Simulation summary

Crystal & System & Functional & Remark & Relative Gibbs energy of TS1 (Si-O formation, 25 °C, separated reactants taken as zero) [kJ mol⁻¹] \\
\hline
oxidative attack of aqueous HO$_2$⁻ on the Ge–Si bond of the Ge(SiH$_3$)$_2$F–SiH$_3$ cluster model of SiGe & microsolvated by 3 additional H2O, c(etchant) = 1 mol/L, oxidation in multiple steps & ωB97M-V/SMD//B3LYP-D4 & this method missed its lab check; no saddle was found, so a constrained structure stands in for it & 18.9 \\